Crystal  Symmetry  Case  experiment  Method  Remark  Result
CsRb3Cd4O2Se4  P1  -  -  evGW@r2SCAN  -  theoretical band gap 2.87 eV
LaInS$_2$  R$\bar{3}$m  +3% (0001) biaxial strain  -  DFT (r2SCAN)  -  volume 29.9 Å³/atom
MgCdHg2Se4  R3m  R3m order with 40% unlike pairs  -  hybrid DFT (HSE06)  -  energy relative to the R3m order with 20% unlike pairs 0.554 meV/atom
MoP2  Cmc21  at 6 GPa  -  DFT-PBEsol  -  volume 13.9 Å³/atom
Li$_5$HF$_4$  R$\bar{3}$m  +1.5% (0001) biaxial strain  -  DFT (LDA)  -  mean electron effective mass 0.74 m_e
CaBi$_2$O$_6$  P$\bar{3}$1m  +1% (10$\bar{1}$0) biaxial strain  -  hybrid DFT (HSE06)  -  lattice constant c 5.096 Å; density 6.841 g/cm³; mean distance to the nearest neighbour 2.134 Å; shortest distance from Bi to its first shell of neighbours 2.095 Å; longest distance from Bi to its first shell of neighbours 2.108 Å; strain normal to the (10-10) plane -0.739 %
ZnGa$_2$SnO$_6$  R3  -  -  DSH  -  theoretical smallest direct gap 4.856 eV
Rb2Hg3Ti2S8  P-1  -  -  PET-MAD-S 1.6 (machine-learned potential)  -  formation energy -1.03 eV/atom
Hf2Zr2Al3  P6/mmm  +1% biaxial strain in the (0001) plane  -  DFT (r2SCAN)  -  lattice constant a 5.432 Å; lattice constant c 5.389 Å; density 7.480 g/cm³; mean distance to the nearest neighbour 2.801 Å; shortest distance from Al to its first shell of neighbours 2.716 Å; longest distance from Al to its first shell of neighbours 3.117 Å
Sr$_2$BiNbO$_6$  C2/m  -  -  DFT (r2SCAN)  -  theoretical smallest direct gap 2.374 eV
MgSc$_4$Al$_5$  P4/mmm  -  -  r2SCAN+D3(BJ)  -  density of states within about 0.2 eV of the Fermi level 0.504 states/eV per atom
Ba$_3$N$_2$  P$\bar{3}$m1  -  -  r2SCAN+D3(BJ)-ATM  -  volume 29.1 Å³/atom
Mg$_2$BeCd$_3$Te$_6$  P3m1  -1.5% (0001) biaxial strain, out-of-plane dimension fixed  -  DFT (r2SCAN)  -  hole mass (harmonic mean over directions) 0.345 m_e; energy relative to the unstrained cell 4.645 meV/atom; mean in-plane stress, positive in tension -1.460 GPa
Ta$_2$MoPd$_9$  P4/mmm  +3.6% (001) biaxial strain  -  MACE-MPA-0 (machine-learned potential)  -  energy relative to the unstrained cell 29.42 meV/atom; mean in-plane stress, positive in tension 7.331 GPa
Co5PdPt2  R3m  -  -  EAM (force field)  -  elastic constant C44 59.93 GPa; Poisson's ratio (Hill average) 0.363; longitudinal speed of sound in a polycrystal 4.714 km/s; transverse speed of sound in a polycrystal 2.188 km/s; elastic Debye temperature 313.8 K
Zn$_2$SiS$_4$  I$\bar{4}$2d  -  -  DFT (LDA)  -  theoretical band gap 2.02 eV
AuIn$_2$  Pnma  +2% (010) biaxial strain  unstrained AuIn2 (Fm-3m): density 10.3 g/cm³  DFT (r2SCAN)  -  lattice constant a 7.670 Å; lattice constant b 4.069 Å; lattice constant c 8.788 Å; density 10.33 g/cm³; mean distance to the nearest neighbour 2.848 Å; shortest distance from In to its first shell of neighbours 2.770 Å
NaRuO$_3$  R$\bar{3}$c  -  -  mTASK  not the ground state  theoretical band gap 0.00 eV
Zr$_2$TiS$_2$Se$_4$  P3m1  -  -  HSEsol  -  theoretical smallest direct gap 0.787 eV
Ti3Mo3CN2  P31m  -  -  DFT-PBEsol  -  lowest optical phonon at the zone centre (negative if imaginary) 193.9 cm⁻¹
Sr$_2$Ba$_2$Mg$_2$P$_2$BiSb  Cm  -  -  PET-MAD-S 1.6 (machine-learned potential)  without LO-TO splitting  highest zone-center phonon frequency 270 cm-1
C$_{18}$H$_4$F$_4$N$_4$O$_4$  P$\bar{1}$  -  -  r2SCAN+D3(BJ)  -  formation energy -0.33 eV/atom
CuCo4NiGa2  R-3m  -  -  PBEsol+DMFT  -  largest lasting moment of a d shell in the paramagnet 0.570 μB; largest instantaneous moment of a d shell 1.492 μB; mass enhancement of the quasiparticles 1.956
FeB-type HfSi  -  -  -  PBEsol+SOC  -  theoretical band gap 0.00 eV
PdNi$_4$Cu$_4$In$_3$  P3m1  -  -  AM05  -  density of states within about 0.4 eV of the Fermi level 0.550 states/eV per atom
In$_2$Al$_4$N$_3$As$_3$  Cm  -  -  TASK  -  density of states within about 0.4 eV of the Fermi level 0.034 states/eV per atom
Mn2Pt2PdNi  P4mm  -  -  PET-OMat-S (machine-learned potential)  -  volume 14.4 Å³/atom
Li$_2$ZrBr$_6$  P$\bar{3}$1m  -  -  rev-vdW-DF2  -  density 4.049 g/cm³; mean distance to the nearest neighbour 2.660 Å; lattice constant a 6.660 Å; lattice constant c 6.240 Å; mean distance from the Zr site to its 6 nearest neighbours 2.643 Å
Ti$_8$Si$_2$C$_3$N  Cm  sheared by +3% between the [001] and [010] axes  -  hybrid DFT (HSE06)  -  density of states within about 0.4 eV of the Fermi level 0.322 states/eV per atom; energy relative to the unstrained cell 5.686 meV/atom; shear stress 4.908 GPa
Ag$_3$TlGa$_2$Se$_6$  C2/m  -  -  DFT (r2SCAN)  -  density 7.372 g/cm³; mean distance to the nearest neighbour 2.666 Å; lattice constant a 6.781 Å; lattice constant b 11.75 Å; lattice constant c 6.886 Å; β of the conventional cell 110.4 °
MgY$_3$Ga$_2$  P4/mmm  -  -  hybrid DFT (HSE06)  -  lowest optical phonon at the zone centre (negative if imaginary) 83.90 cm⁻¹
TaNb$_2$MoCo$_8$  P3m1  under 2.5 GPa  -  DFT-PBEsol  -  lattice constant a 4.669 Å; lattice constant c 7.605 Å; density 10.80 g/cm³; mean distance to the nearest neighbour 2.448 Å; shortest distance from Mo to its first shell of neighbours 2.729 Å; longest distance from Mo to its first shell of neighbours 2.848 Å